PBEsol run on ordered MgIn0.8Al0.2 (P4/mmm), (110) surface, thickness t = 6.8 Å finished: density of states N(E) averaged over approximately EF ± 0.2 eV = 0.492 states/eV per atom
LDA run on PdPtSb2 (P-3m1) finished: density of states N(E) averaged over approximately EF ± 0.2 eV = 0.508 states/eV per atom, ⟨vF⟩ = 6.838 10⁵ m/s